BaSr₅Sn₂Te₈ (barium strontium tin telluride) (Amm2, no. 38) | hybrid DFT (HSE06) | computed band gap 1.36 eV
CsKPdH₄ (cesium potassium palladium hydride) (I4̄m2, no. 119), (100) surface, slab thickness = 15.2 Å | HISS+SOC | computed band gap 4.07 eV
Mg-Ti-Au compound MgTiAu₄ (P4/mmm, no. 123), (110) surface, slab thickness = 9.6 Å | r2SCAN+SOC | computed band gap 0.00 eV
CoPTe (P2₁/c, no. 14), (010) surface, slab thickness = 14.4 Å | r2SCAN+rVV10 (remark: doubtful: so small a gap may close between the k-points) | computed band gap 0.02 eV
Sc-Ni-Al compound Sc₂NiAl (P4/mmm, no. 123) | hybrid DFT (HSE06) | computed band gap 0.00 eV
Zr-Ti-Sn compound ZrTiSn (P6̄2m, no. 189) | DFT-LDA | computed band gap 0.00 eV
Pb4Cd2Se5Te (P-3m1), (10-10) surface, 7.4 Å film | DFT (PBEsol) | computed band gap 0.71 eV
VTeSe₄ (C2/m, no. 12), nanosheet, 2-layer slab | PBEsol+DMFT | computed band gap 0.00 eV
Ca₅MgS₆ (calcium magnesium sulfide) (C2/m, no. 12), (010) surface, slab thickness = 11.8 Å | DFT-LDA | computed band gap 2.25 eV
HfNbCSn (P-3m1), (11-20) surface, 6.5 Å film | hybrid DFT (HSE06) | computed band gap 0.00 eV
InSiTe₃ (P3̄1m, no. 162), nanosheet, 2-layer slab | GW (G0W0 from r2SCAN) | computed band gap 1.50 eV
Ga₄Zr₈B₃C (R3̄m, no. 166) | HISS | computed band gap 0.00 eV
MgZnGe2P4 (I-4) | DFT (PBEsol) | computed band gap 1.13 eV
Ba-Cu-Ga compound BaCu₂Ga₅ (Immm, no. 71) | HSE12s | computed band gap 0.00 eV
Ti-Nb-Pt compound Ti₄Nb₃Pt₂, (101̄0)-oriented slab, slab thickness of about 8 Å, indexed in the ordered cell, Pt atoms nearest the surface replaced with Ni | hybrid DFT (HSE06) | computed band gap 0.00 eV
SrNiSi₂ (strontium nickel silicide) (R3m, no. 160), (112̄0) surface, slab thickness = 7.8 Å | HSE03 | computed band gap 0.00 eV
Cs₂PdHgCl₆ (cesium palladium mercury chloride) (I4/mmm, no. 139), (100) surface, slab thickness = 7.4 Å | DFT (r2SCAN) | computed band gap 1.91 eV
Mg₂HgSe₃ (magnesium mercury selenide) (Cc, no. 9) | rev-vdW-DF2 | computed band gap 1.18 eV
Mg4PdZn2 (R-3m) | HISS | computed band gap 0.00 eV
Ti-Nb-Ga compound TiNb₂Ga₂ (P4/mbm, no. 127), (100) surface, slab thickness = 13.6 Å | hybrid DFT (HSE06) | computed band gap 0.00 eV
In₂Y₂SeS₅ (Cm, no. 8) | B1WC | computed band gap 1.52 eV
LaSnSe (lanthanum tin selenide) (P4/nmm, no. 129), (100) surface, slab thickness = 16.7 Å | hybrid DFT (HSE06) | computed band gap 0.00 eV
CrRu3Al2 (Cmmm) | PBEsol+DMFT | computed band gap 0.00 eV
In₄PAs₃ (Cm, no. 8), (010) surface, slab thickness = 10.7 Å | DFT (r2SCAN) | computed band gap 1.07 eV
TiRu₄Ge₃ (titanium ruthenium germanide) (I4/mmm, no. 139), (100) surface, slab thickness = 10.6 Å | DFT (r2SCAN) | computed band gap 0.00 eV
Y-Pd-In compound Y₅PdIn₄ (P4/mmm, no. 123), (110) surface, slab thickness = 5.0 Å | HISS | computed band gap 0.00 eV
yttrium monosulfide, (001)-oriented slab, about 11 Å thick, with gadolinium in place of the outermost yttrium | HSE12s | computed band gap 0.00 eV
V₄N₃ (vanadium nitride) (I4/mmm, no. 139), (100) surface, slab thickness = 4.0 Å | hybrid DFT (HSE06) | computed band gap 0.00 eV
Mo₂SSe₂Te (C2/m, no. 12), nanosheet, 2-layer slab | rVV10 | computed band gap 0.96 eV
V-Ir compound VIr₃ (P6₃/mmc, no. 194) | DFT (PBEsol) | computed band gap 0.00 eV
InAl2P2Sb (I-4m2) | DFT (r2SCAN) | computed band gap 1.30 eV
CaNiO₃ (calcium nickel oxide) (I4/mcm, no. 140), (100) surface, slab thickness = 5.0 Å | hybrid DFT (HSE06) (remark: doubtful) | computed band gap 0.59 eV